| formula | space group | functional | theoretical band gap [eV] |
|---|---|---|---|
| BiI2 | C2/m | M06-SX | 1.48 |